Formula & Case & Functional & Remark & Result \\
\hline
bare (0001)-oriented slab of hexagonal La2O3 & S atom (in F4S; bonded to 4 F) of reacted SF6 (split into F4S (on La) and 2 × F (on La)), surface coverage 0.83 nm⁻² & r2SCAN ΔSCF on r2SCAN+rVV10 geometries & not checked against measurements; other products may be lower; a little less sure, as it converged slowly & shift in S 2p3/2 core ionisation energy relative to sulfur attached to 6 F in SF6 gas -5.55 eV; screening term in ΔE_B(S 2p3/2) relative to S bound to 6 F in SF6(g) -1.92 eV \\
bare GaAs(110) & S atom (in SH; bonded to H, and to Ga of the surface) of the adsorbed product of the step H2S → SH* + H* (H2S dissociates at a bond to H), coverage 0.74 per nm² & r2SCAN ΔSCF on r2SCAN+rVV10 geometries & not checked against measurements; the product may have lower forms & shift in S 2p3/2 core ionisation energy relative to sulfur attached to 2 H in H2S gas -3.88 eV; S 2p3/2 XPS shift due to initial-state effects, relative to S with 2 bonded H neighbors in H2S vapor -0.74 eV; screening term in ΔE_B(S 2p3/2) relative to S bound to 2 H in H2S(g) -3.14 eV \\
pristine Si0.5Ge0.5(100) with buckled dimers in a p(2×2) arrangement & S atom (in F3S; bonded to 3 F, and to Ge of the surface) of reacted SF6 (split into F3S (on Ge), F (on Ge) and 2 × F (on Si)), surface coverage 0.82 nm⁻² & HSE06 ΔSCF on r2SCAN+rVV10 geometries & not checked against measurements; one random arrangement of the alloy; other products may be lower; less sure, as electrons probably drifted into a level that the hole pulls down & shift in S 2p3/2 core ionisation energy relative to sulfur attached to 6 F in SF6 gas -9.01 eV \\
hydroxyl-covered monoclinic HfO2(-111) with OH densities of 2.3 nm⁻² (terminal) and 2.3 nm⁻² (bridging) & S atom (bonded to C, and to Hf of the surface) of intact adsorbed COS, surface coverage 0.76 nm⁻² & PBEsol ΔSCF on r2SCAN+rVV10 geometries & not checked against measurements; at best metastable, as a reacted form is lower & S 2p3/2 XPS chemical shift referenced to the S atom bonded to C in the free COS molecule -3.43 eV \\
pristine monoclinic ZrO2(-111) & S atom (in C4H9S; bonded to C, and to Zr of the surface; accepting an H bond from O) of reacted BuSH (split into C4H9S (on Zr) and H (on O)), surface coverage 0.75 nm⁻² & HSE06 ΔSCF on r2SCAN+rVV10 geometries & not checked against measurements; other products may be lower & core-level S 2p3/2 binding-energy shift (relative to S bonded to H and C in gaseous BuSH) -2.67 eV \\
ruthenium (0001) bearing a complete H adlayer in the fcc positions & S atom (in a molecule with no bond to the surface; bonded to H and C) of intact adsorbed PhSH, surface coverage 0.99 nm⁻² & r2SCAN ΔSCF on r2SCAN+rVV10 geometries & not checked against measurements; a charge-transfer final state, so the main line may lie higher & core-level S 2p3/2 binding-energy shift (relative to S bonded to H and C in gaseous PhSH, after adding the adsorbate-free surface's work function) -1.07 eV; final-state (screening) part of the S 2p3/2 shift (relative to S bonded to H and C in gaseous PhSH, after adding the adsorbate-free surface's work function) -1.84 eV \\
bare (110) face of In0.5Ga0.5As & S atom (in F3S, which has no bond to the surface; bonded to 3 F) of reacted SF6 (split into F3S (with no bond to the surface), F (on In), F (on As) and F (on Ga)), surface coverage 0.69 nm⁻² & HSE06 ΔSCF on r2SCAN+rVV10 geometries & not checked against measurements; the alloy is an ordered stand-in; other products may be lower; less sure, as electrons probably drifted into a level that the hole pulls down; a charge-transfer final state, so the main line may lie higher & shift in S 2p3/2 core ionisation energy relative to sulfur attached to 6 F in SF6 gas -5.26 eV \\